Formula, Symmetry, System, Functional, Remark, Result
Al3 As2 In1 Sb2, R3m, "(11-20)-oriented surface, 8.5 Å thick film", DFT (r2SCAN), -, "theoretical direct gap E_g,dir 1.563 eV"
ZnPbTi4N2, P-6m2, "neutral N vacancy, 32-atom cell", DFT (r2SCAN), -, DOS within ~0.4 eV of E_F 0.606 states/eV per atom
V6AlSn, Pm-3, -, TASK, "doubtful: the average over energy may be far from the value at the Fermi level itself, and can even change the other way", DOS within ~0.4 eV of E_F 1.306 states/eV per atom
TaNbCo5Ni, P4/mmm, -, DFT (r2SCAN), "doubtful: a missing or small moment may come from starting with too little spin, or none", unit-cell edge length a 3.629 angstrom; lattice constant c 7.118 angstrom
Ir5CoAl4, P4/mmm, -, HISS, -, magnetic moment per atom 0.26 μB per atom
Np1 Pt1, Cmcm, "(010)-oriented surface, 10.3 Å thick film", DFT (r2SCAN), "doubtful: the cells may be in different spin or electronic states, so their differences needn't come from the stated change", magnetic moment per atom 2.08 μB per atom
B2 Gd1 Ru2, Fddd, "(001)-oriented surface, 9.7 Å thick film", DFT (PBEsol), -, specific surface energy 2.34 J/m^2
Cr1 Ir3, Pmmn, -, PET-OMat-S (machine-learned potential), -, lowest optical phonon frequency at Γ (imaginary shown as negative) 100.2 1/cm
Ca3Pd2In3Ge, P-62m, -, DFT (PBEsol), doubtful, DOS within ~0.2 eV of E_F 0.393 states/eV per atom
Al1 Cu1 S1 Se1, Cc, "substitutional tin impurity at the aluminum site (SnAl), 1 out of 10", PBEsol0, -, theoretical HOMO-LUMO energy gap ΔE_HL 1.217 eV; cell spin magnetic moment 0.999 μ_B; max. atomic spin moment m_s 0.188 μ_B
Ge1 Si2 Sn1, P1, "substitutional magnesium impurity at the tin site (MgSn) (next to 4 Si), 1 out of 8", HSEsol, -, theoretical largest eigenvalue gap in the neighborhood of the Fermi level 0.455 eV
Ag4Zn2Al, Cmmm, "Si substituting for Al, 1 in 4", DFT (LDA), doubtful, DOS within ~0.4 eV of E_F 0.268 states/eV per atom
Co1 P1 Ta4, P4/mcc, "neutral hydrogen interstitial (H(i)), 24-atom supercell", DFT (PBEsol), -, DOS within ~0.4 eV of E_F 0.702 states/eV per atom
Cu5 Rh1, R32, "(10-10)-oriented surface, 7.6 Å thick film", HSE12, -, DOS within ~0.2 eV of E_F 0.235 states/eV per atom
LaNbO4, I41/a, "Hf substituting for Nb, 25% Hf", r2SCAN+D3(BJ), -, cell spin magnetic moment 1 μ_B; max. atomic spin moment m_s 0.137 μ_B
Sc2NO, C2/c, "(001) surface, 4.4 Å film", DFT (PBEsol), -, E_vac − E_F 2.24 eV